Computed values

Crystal, Symmetry, Theory, Remark, Result
TlAgS, "Pnma, orthorhombic", HSE06+SOC, -, "σa/τ (undoped, 600 K) 0.00015 ×10¹⁸ per Ω m s; σa/τ (undoped, 900 K) 0.0066 ×10¹⁸ per Ω m s; intrinsic σ/τ along b at 600 K 0.00066 ×10¹⁸ per Ω m s; intrinsic σ/τ along b at 900 K 0.028 ×10¹⁸ per Ω m s; undoped electrical conductivity over relaxation time along the c axis at 600 K 0.00040 ×10¹⁸ per Ω m s; undoped electrical conductivity over relaxation time along the c axis at 900 K 0.016 ×10¹⁸ per Ω m s"
AlSiTe3, "P-31m, trigonal", r²SCAN+SOC, "The undoped crystal's own electrons and holes change the coefficient by 10 μV/K or more up to 10¹⁸ per cm³ at 900 K, and the second set's often at heavier doping and lower temperature too. Those values hang on the gap, and on giving electrons and holes the same relaxation time. r2SCAN usually makes a gap too narrow. HSE06 gives these bands a gap of 1.47 eV", electrical conductivity per relaxation time σ/τ of the undoped material at 600 K 5.2e-05 ×10¹⁸ per Ω m s; electrical conductivity per relaxation time σ/τ of the undoped material at 900 K 0.0062 ×10¹⁸ per Ω m s
Ag2CuPSe4, "I-4, tetragonal", r²SCAN+SOC, "The undoped crystal's own electrons and holes change the coefficient by 10 μV/K or more up to 10¹⁸ per cm³ at 600 K and up to 10¹⁹ at 900 K, and the second set's often at heavier doping and lower temperature too. Those values, of which some even have their sign reversed, hang on the gap, and on giving electrons and holes the same relaxation time. r2SCAN usually makes a gap too narrow. HSE06 gives these bands a gap of 1.22 eV", "σa/τ (undoped, 600 K) 0.025 ×10¹⁸ per Ω m s; σa/τ (undoped, 900 K) 0.30 ×10¹⁸ per Ω m s; undoped electrical conductivity over relaxation time along the c axis at 600 K 0.025 ×10¹⁸ per Ω m s; undoped electrical conductivity over relaxation time along the c axis at 900 K 0.29 ×10¹⁸ per Ω m s"
Cd5Te4Se, "P3m1, trigonal", HSE06+SOC, -, "σa/τ (undoped, 600 K) 0.00043 ×10¹⁸ per Ω m s; σa/τ (undoped, 900 K) 0.014 ×10¹⁸ per Ω m s"